Simulation summary

formula	space group	functional	remark	enthalpy of mixing ΔH_mix from the R3m end members Cd4HgSeTe4 and Zn4HgSeTe4 [meV atom⁻¹]
ordered Zn0.6Cd0.2Hg0.2Se0.2Te0.8	#6	BEEF-vdW	doubtful: it includes the strain energy of another functional's geometry	12.71